Computed values

Calculations on monoclinic V3Sb2 (No. 12) with r²SCAN+rVV10 yield a largest local moment of 1.37 Bohr magnetons, a magnetization of 0.21 T, a magnitude of the spin polarization at the Fermi level of 11 % and a min(E_non-FM) − EFM of -32.6 meV per magnetic atom. With r2SCAN, we obtain for tetragonal AgAlTe2 (No. 122) a theoretical band gap of 1.69 eV. In experiments on it, the band gap is 2.27 eV (chalcopyrite, direct). With r²SCAN+U, we obtain for monoclinic VMoSiO5 (No. 15) a bulk modulus B0 of 183 GPa. With r²SCAN+rVV10, we obtain for a (201) slab of monoclinic C12H8N4S2 (No. 14) a surface formation energy of 0.13 J/m². Calculations on orthorhombic TaNb2Te5 (No. 62) with r²SCAN+rVV10 yield a density of 8.04 g/cm3, an E_compound − E_competing phases of 10 meV/atom, a cohesive energy (E_coh) of 4.80 eV atom⁻¹ and a DOS at the Fermi level of 0.55 per eV per atom. With r²SCAN+rVV10, we obtain for Rb2NaScBr6 (Fm-3m) a density of 3.71 g/cm3, an E_compound − E_competing phases of 11 meV/atom and a cohesive energy (E_coh) of 3.56 eV atom⁻¹. With r2SCAN, we obtain for orthorhombic Ta4Ge (No. 31) a volume of 17.4 Å³ per atom. With r2SCAN, we obtain for triclinic CuSiO (No. 1) a density of 4.31 g/cm3, an E_compound − E_competing phases of 86 meV/atom, a cohesive energy (E_coh) of 5.26 eV atom⁻¹ and a DOS at the Fermi level of 0.13 per eV per atom.